Simulation summary

3R-CuInO₂ ((101̄0)-plane biaxial strain: +1.6%, cell clamped out of plane) was studied in GGA-PBE, where its average nearest-neighbour interatomic distance equals 1.965 angstrom, its minimum first-shell coordination distance d_min of In equals 2.227 angstrom and its maximum distance from In to its first-shell neighbors equals 2.244 angstrom.
Within r²SCAN, ordered Pt₂Si₀.₅Ge₂.₅ [Imm2] (lattice fixed to that of Sn₄SiGe₅) (remark: doubtful: a control may not isolate what it is meant to, or may not be quite as described) is found to have an average nearest-neighbour interatomic distance of 2.413 angstrom and an average distance from the Pt site to its 4 nearest neighbors of 2.439 angstrom.
VMoN2 [P4/mmm] (on the lattice of HfMoN2) was studied in GGA-PBEsol, where its average nearest-neighbour interatomic distance equals 2.194 angstrom and its average distance from the V site to its 6 nearest neighbors equals 2.198 angstrom.
Within GGA-PBEsol, ordered Cd₀.₂₅Zn₀.₇₅O [P3m1] (lattice fixed to that of MgZn₃O₄) is found to have an average nearest-neighbour interatomic distance of 1.960 angstrom and an average distance from the Cd site to its 4 nearest neighbors of 2.108 angstrom.
Within GGA-PBE, Ga₅AlP₆ [Cm] (shear strain of +1.5% between the [001] and [010] directions) is found to have an average nearest-neighbour interatomic distance of 2.377 angstrom, a minimum first-shell coordination distance d_min of Ga of 2.377 angstrom and a maximum distance from Ga to its first-shell neighbors of 2.392 angstrom.
ScLuAl₂O₆ [R3] (lattice fixed to that of ScGaAl₂O₆) was studied in GGA-PBE, where its average nearest-neighbour interatomic distance equals 1.900 angstrom and its average distance from the Lu site to its 6 nearest neighbors equals 2.185 angstrom.
Within GGA-PBEsol, Cs₂SiF₆ [Fm3̄m] (+2% uniaxial deformation along [111], cell otherwise fixed) is found to have an average nearest-neighbour interatomic distance of 2.034 angstrom, a minimum first-shell coordination distance d_min of F of 1.709 angstrom and a maximum distance from F to its first-shell neighbors of 1.709 angstrom.
Within GGA-PBE, a free-standing 2D crystal of FeBr₂ (lattice fixed to that of FeCl₂) is found to have an average nearest-neighbour interatomic distance of 2.583 angstrom, a height difference Δz between the highest and lowest atoms of 3.175 angstrom and an average distance from the Br site to its 3 nearest neighbors of 2.583 angstrom.
BaCaTi2O6 [P4/mmm] (+1.6% uniaxial strain along [110], other dimensions held) was studied in r²SCAN, where its average nearest-neighbour interatomic distance equals 2.114 angstrom, its minimum first-shell coordination distance d_min of Ba equals 2.779 angstrom and its maximum distance from Ba to its first-shell neighbors equals 2.865 angstrom.
Within GGA-PBEsol, K₄PtNi [R3̄m] (+2% uniaxial deformation along [11̄00], cell otherwise fixed) is found to have an average nearest-neighbour interatomic distance of 3.243 angstrom, a minimum first-shell coordination distance d_min of Ni of 3.311 angstrom and a maximum distance from Ni to its first-shell neighbors of 3.377 angstrom.
Within GGA-PBEsol, Li₂MgPb [Fm3̄m] (lattice fixed to that of Li₂CdPb) is found to have an average nearest-neighbour interatomic distance of 2.917 angstrom and an average distance from the Mg site to its 8 nearest neighbors of 2.917 angstrom.
ordered Sc₀.₇₅Al₀.₂₅N [Pm] (+3% uniaxial deformation along [100], cell otherwise fixed) was studied in GGA-PBE, where its average nearest-neighbour interatomic distance equals 2.039 angstrom, its minimum first-shell coordination distance d_min of Sc equals 2.067 angstrom and its maximum distance from Sc to its first-shell neighbors equals 2.460 angstrom.
Na₂Ag₃Cl₅ [C2/m] ((100)-plane biaxial strain: -3%, cell clamped out of plane) was studied in GGA-PBEsol, where its average nearest-neighbour interatomic distance equals 2.679 angstrom, its minimum first-shell coordination distance d_min of Na equals 2.697 angstrom and its maximum distance from Na to its first-shell neighbors equals 2.759 angstrom.
Within GGA-PBEsol, matlockite (PbFCl) [P4/nmm] ((001)-plane biaxial strain: -2.25%, cell clamped out of plane) is found to have an average nearest-neighbour interatomic distance of 2.661 angstrom, a minimum first-shell coordination distance d_min of Cl of 2.998 angstrom and a maximum distance from Cl to its first-shell neighbors of 3.484 angstrom.
Au2AlPbO4 [P-6m2] (+3% biaxial strain in the (0001) plane, other dimensions held) was studied in GGA-PBE, where its average nearest-neighbour interatomic distance equals 2.108 angstrom, its minimum first-shell coordination distance d_min of Al equals 2.085 angstrom and its maximum distance from Al to its first-shell neighbors equals 2.086 angstrom.
WSSe [R3m] ((0001)-plane biaxial strain: +1.5%, cell clamped out of plane) was studied in PBE+D3(BJ), where its average nearest-neighbour interatomic distance equals 2.463 angstrom, its minimum first-shell coordination distance d_min of W equals 2.423 angstrom and its maximum distance from W to its first-shell neighbors equals 2.542 angstrom.
Li3Cu3PAs [P3m1] (+2% uniaxial strain along [1-100], other dimensions held) was studied in GGA-PBEsol, where its average nearest-neighbour interatomic distance equals 2.395 angstrom, its minimum first-shell coordination distance d_min of As equals 2.383 angstrom and its maximum distance from As to its first-shell neighbors equals 2.789 angstrom.
Within GGA-PBE, a sheet of Bi2Te2S (+2% biaxial strain in its plane) is found to have an average nearest-neighbour interatomic distance of 3.059 angstrom, a height difference Δz between the highest and lowest atoms of 6.942 angstrom, a minimum first-shell coordination distance d_min of S of 3.051 angstrom and a maximum distance from S to its first-shell neighbors of 3.051 angstrom.
A sheet of Sn3WS4Se4 was studied in LDA, where its average nearest-neighbour interatomic distance equals 2.506 angstrom, its height difference Δz between the highest and lowest atoms equals 3.526 angstrom, its a equals 7.276 angstrom and its average distance from the Sn site to its 6 nearest neighbors equals 2.741 angstrom.
Within GGA-PBE, Ge₂Sb₂Te₅ [Cm] (+3% uniaxial deformation along [001], cell otherwise fixed) is found to have an average nearest-neighbour interatomic distance of 2.849 angstrom, a minimum first-shell coordination distance d_min of Ge of 2.733 angstrom and a maximum distance from Ge to its first-shell neighbors of 3.520 angstrom.
Within PBE+D3(BJ), ordered SnS₁.₅Se₀.₅ [P3m1] (shear strain of +0.75% between the [112̄0] and [11̄00] directions) is found to have an average nearest-neighbour interatomic distance of 2.607 angstrom, a minimum first-shell coordination distance d_min of Se of 2.688 angstrom and a maximum distance from Se to its first-shell neighbors of 2.695 angstrom.
V₂O₅ [I4/mmm] (lattice fixed to that of Ta₂O₅) was studied in LDA, where its average nearest-neighbour interatomic distance equals 1.896 angstrom and its average distance from the V site to its 5 nearest neighbors equals 1.906 angstrom.
MgNiO₂ [R3̄m] ((0001)-plane biaxial strain: +2.4%, cell clamped out of plane) was studied in GGA-PBEsol, where its average nearest-neighbour interatomic distance equals 2.119 angstrom, its minimum first-shell coordination distance d_min of Ni equals 2.118 angstrom and its maximum distance from Ni to its first-shell neighbors equals 2.118 angstrom.
Hf₂Ti₂CN₃ [R3̄m] (lattice fixed to that of Hf₂Zr₂CN₃) was studied in r²SCAN, where its average nearest-neighbour interatomic distance equals 2.279 angstrom and its average distance from the Ti site to its 6 nearest neighbors equals 2.264 angstrom.